Calculated properties

crystal & space group & case & functional & density of states N(E) averaged over approximately E$_{F}$ ± 0.2 eV [states/eV per atom] \\
\hline
Ni$_{5}$AlSe$_{2}$ & No. 139 & freestanding sheet, 1 layer & r2SCAN+rVV10 & 0.439 \\